DFT results

Task: estimate the r2SCAN+U+rVV10 shifted to the HSE06 gap result for trigonal NaTlNiCl₆ [P3̄1c].
Answer: refractive index at long wavelengths 1.90, electronic permittivity 3.62, refractive index at 589 nm 1.96, birefringence at long wavelengths 0.057, birefringence at 589 nm 0.068 and Abbe number 19

Task: estimate the r²SCAN result for trigonal Ti₁₀GeBi₆ [P3̄1m].
Answer: nearest neighbours (Ti–Ge) 2.58 Å, nearest neighbours (Ti–Ti) 2.80 Å and nearest neighbours (Ti–Bi) 2.83 Å

Q: What does r²SCAN give for monoclinic LiTl₂IrO₆ [C2/m]?
A: The energy of formation is -1.0 eV/atom.

Task: estimate the r²SCAN result for tetragonal NbIr₂Cu [I4/mmm].
Answer: volume 14 Å³/atom

Q: What does r²SCAN give for tetragonal ZnIn₂F₄ [I4/mmm]?
A: The energy of formation is -2.1 eV/atom.

Task: estimate the r²SCAN result for antimony-121 Mössbauer spectra of tetragonal ScNi₉Sb₂ [P4/mmm].
Answer: isomer shift against InSb (Sb) 2.97 mm/s, quadrupole coupling (Sb) -0.62 mm/s, field gradient Vzz (Sb) 1.42 ×10²¹ V/m² and field gradient's asymmetry (Sb) 0.00

Task: estimate the r2SCAN+rVV10 result for SiS2-type beryllium chloride.
Answer: electron density of states mass 0.62 m_e, effective density of conduction states at 300 K 1.2e+19 per cm³, distance to the next conduction band 0.28 eV, hole mass 3.6 m_e, hole density of states mass 6.1 m_e and effective density of valence states at 300 K 3.8e+20 per cm³

Task: estimate the r2SCAN+U result for fresnoite-type Na₂VO(P₂O₇).
Answer: mean Bader charge (Na) 0.92 e, mean Bader charge (V) 2.16 e, mean Bader charge (P) 3.87 e and mean Bader charge (O) -1.47 e

Q: What does r²SCAN give for monoclinic CsNbO(P₂O₇) [P2₁/c]?
A: The energy of formation is -2.6 eV/atom.

Task: estimate the r²SCAN result for YAlO3 [Imma].
Answer: field gradient Vzz (Y) -7.83 ×10²¹ V/m², field gradient's asymmetry (Y) 0.56, field gradient Vzz (Al) -0.39 ×10²¹ V/m², field gradient's asymmetry (Al) 0.87, quadrupole coupling size (Al) 1.37 MHz and highest NQR line (Al) 0.371 MHz

Q: What does r²SCAN give for triclinic Fe₃Co [P1̄]?
A: The field gradient Vzz (Co) is 1.05 ×10²¹ V/m², the field gradient's asymmetry (Co) is 0.63, the quadrupole coupling size (Co) is 10.7 MHz and the highest NQR line (Co) is 2.19 MHz.

Q: What does r²SCAN give for Ta4NbRu5 [P4/mmm]?
A: The absorption of a small sphere in water (400 to 700 nm) is 8.4 μm²/μm³ and the absorption of a small sphere in water (700 to 1350 nm) is 5.2 μm²/μm³.

Task: estimate the r²SCAN result for SrAgZn [Imm2].
Answer: permittivity at 633 nm (ε1) -9.3 and permittivity at 633 nm (ε2) 17

Q: What does r2SCAN with spin–orbit coupling give for SrBi2PtO6 [R3]?
A: The valence spin splitting is 210 meV, the valence spin splitting coefficient α is 0.70 eV Å, the conduction spin splitting is 130 meV and the conduction spin splitting coefficient α is 0.68 eV Å.

Task: estimate the r2SCAN with spin–orbit coupling result for monoclinic C₆H₈Cl₂N₂O₂Zn [Pc].
Answer: r2SCAN gap with the coupling 4.87 eV

Q: What does r²SCAN give for BaSr2Au2 [P21/m]?
A: The states at the Fermi level is 0.64 per eV per atom.